First-principles data

Formula  Symmetry  Method  Remark  Surface energy [J/m2]
PaPt5Si (111)  P4/mmm  DFT-r2SCAN  -  1.50
V3Ni9Cu2 (010)  Cmmm  DFT-r2SCAN  -  2.19
Mg7MoSn8Sb16 (100)  P-4  r2SCAN+rVV10  may be polar  0.61
Sc2Pt (001)  Pnma  DFT-r2SCAN  -  1.36